* monoclinic Bi2In2Ni3(001) (#12), 5.1 Å slab: GGA-PBEsol average DOS within approximately ±0.2 eV of the Fermi level 0.755 states/eV per atom
* monoclinic HfSe2Te2Zr (#12), 2D slab, number of layers: 2: r²SCAN+rVV10 average DOS within approximately ±0.2 eV of the Fermi level 0.131 states/eV per atom
* InGaSe2 (R3m), sheet, 1 layer: LDA (remark: doubtful) ionisation energy 6.20 eV
* rhombohedral Co2RhRu2 (#160): r²SCAN average DOS within approximately ±0.2 eV of the Fermi level 1.086 states/eV per atom, spin polarization near the Fermi level -18.86 %, highest spin moment of any atom 1.979 μB
* rhombohedral CoCuSi4 (#166): SevenNet-0 (machine-learned potential) (remark: doubtful: it relaxed to a cell whose proportions differ from the given one's by over 8%) Hill-averaged shear modulus GH 21.50 GPa, modulus of elasticity (Hill average) 61.34 GPa, elastic stiffness constant C11 171.8 GPa, elastic stiffness constant C12 122.1 GPa, elastic stiffness constant C13 120.3 GPa, elastic stiffness constant C33 179.1 GPa
* β-Ga2Se3(010) (#9), 5.8 Å slab: PET-OMAD-S (machine-learned potential) surface energy per unit area 0.35 J m⁻²
* pyrite-type PtBi2 (Pa-3), (001) surface, 6.8 Å film: GGA-PBE mean NN distance 2.729 Å, z_max − z_min of the slab's atomic positions 4.864 Å, shortest interatomic distance d_min 2.725 Å
* tetragonal GaNaTe2(101) (#140), 7.8 Å slab: HSE06@PBE ionisation energy 5.37 eV
* tetragonal Ni2Sc2Sn(100) (#127), 10.7 Å slab: PW91 (remark: doubtful: it includes the strain energy of another functional's geometry) surface energy per unit area 1.55 J m⁻²
* Cd2Cl3I5Mg2, 2D slab: WC calculated E_gap 2.09 eV
* monoclinic Au4O3S3(100) (#5), 12.9 Å slab: LDA E_vac − E_CBM 5.83 eV
* ZrSi2-type Ge2Hf(010), 22.1 Å slab: GGA-PBEsol mean NN distance 2.686 Å, z_max − z_min of the slab's atomic positions 20.22 Å, shortest interatomic distance d_min 2.616 Å
* TiSi (Cmmm), (010) surface, 12.6 Å film: r²SCAN work function Φ 3.57 eV
* orthorhombic FeMn3NbTi (#36): PET-OMat-S (machine-learned potential) Hill-averaged shear modulus GH 62.35 GPa, modulus of elasticity (Hill average) 167.2 GPa, Γ-point frequency of the computational cell's topmost phonon branch 329.1 cm⁻¹, ΔE_mix vs. P63mc TiNbFe4 and P63mc TiNbMn4 8.664 meV per atom
* tetragonal MoO12Re2W (#99): MACE-MPA-0 (machine-learned potential) elastic stiffness constant C44 58.79 GPa, Γ-point frequency of the computational cell's topmost phonon branch 996.3 cm⁻¹
* rhombohedral Al3GaO8Zn2 (#166), neutral Zn vacancy, 28-atom simulation cell: GGA-PBEsol mean outward relaxation of the nearest neighbours around the defect 0.086 Å, maximum host-atom displacement Δr_max 0.109 Å